Calculated properties

Q: What does HSE06 give for a (110)-oriented surface of Hf2MoRu (space group P4/mmm, tetragonal) (t_film = 9.1 Å) (remark: doubtful: it includes the strain energy of another functional's geometry)?
A: The surface energy is 2.51 J/m2.

Task: estimate the GW (G₀W₀@PBEsol) result for a neutral Zn-on-Sr antisite in SrZnOTe (space group P63mc) (32-atom cell).
Answer: calculated widest gap near the Fermi level 2.415 eV and calculated gap between filled and empty levels 2.415 eV

Q: What does PET-OMat-S (machine-learned potential) give for Pb2SnSTe2 (space group P3m1, trigonal)?
A: The volume is 31.8 Å³/atom.

Task: estimate the PET-OMat-S (machine-learned potential) result for ordered Mg0.25Zn0.75CN2 (space group C2, monoclinic).
Answer: volume 13.8 Å³/atom